| Compound | Space group | Theory | Theoretical electronic band gap [eV] |
|---|---|---|---|
| PtSiGe | P4/nmm | TM | 0.00 |
| Zn3AsCl3 | Pm | HSE06 | 2.04 |